electron-attachment-induced NH₂ loss from gas-phase GaH(NH₂)₂ giving GaH(NH₂)⁻ was studied in ωB97M-V//ωB97X-D3(BJ) (remark: not checked against measurements), where its 0 K thermochemical threshold energy equals 2.66 eV.

Within rev-vdW-DF2, the surface reaction SiFI₂* → SiI₂* + F* on the Si-terminated MnP-type RhSi(011) surface (axes b < a < c) (remark: not checked against measurements) is found to have a ΔE_rxn (species adsorbed separately) of -0.51 eV.

Within LAK on r2SCAN geometries, 3C-SiC (F-43m) with Sn on 1.56% of the Si sites (7.6×10²⁰ cm⁻³) (periodic array of neutral dopants, at the undoped r2SCAN lattice, no spin-orbit coupling) (remark: not checked against measurements) is found to have a host-band free-carrier count per dopant of 0.00.

Within CCSD(T) with measured sublimation enthalpies, the reaction MoH2Cp2(g) + 10 H2O2(g) → Mo(s) + 10 CO2(g) + 16 H2(g) is found to have a Δ_rH(298 K) of -29.30 eV.